First-principles data

AlIn₃PAs₃ (space group Pmm2, no. 25), Hg-on-Al substitution, 1 out of 4 | PBEsol+D3(BJ) (remark: doubtful: it includes the strain energy of another functional's geometry) | substitution energy 1.56 eV